Computed values

Within DFT-r2SCAN, an O atom (bonded to 2 In and 1 Ga; 2.83 Å from the defect) at an O vacancy holding two H (charge +2; as one H on metal and a hydroxyl; the missing O was bonded to 3 In and 1 Ga; nearest metals Ga at 1.9 Å, In at 2.3 Å, In at 2.4 Å, In at 2.6 Å and In at 3.5 Å) in amorphous InGaZnO4 with a low mass density of 5.53 g cm⁻³ (remark: such values missed their lab check; a learned potential made the glass; includes a lasting rearrangement of the glass; the sign means little, as η is near 1) is found to have a NQCC C_Q for ¹⁷O of 4.36 MHz and an asymmetry η_Q of the quadrupole coupling tensor of 0.95.